DFT results

rev-vdW-DF2 on r2SCAN+rVV10 geometries gives one NH3 molecule in low-density amorphous SiO₂ (diffusion bottleneck of a single cell, in an Si8O8 ring, centered 2.74 Å from the closest atom of the guest-free glass, closest contact d(H–O) = 2.21 Å) (remark: not checked against measurements; the glass is a bond-switching model; the top is approximate, as no saddle converged) an activation energy of permeability (peak of the lowest-barrier path across the glass, gas-phase reference) of -0.06 eV and an ETS − E_min for diffusion (TS: highest point of the easiest path through the glass, min: lowest-energy site) of 0.56 eV.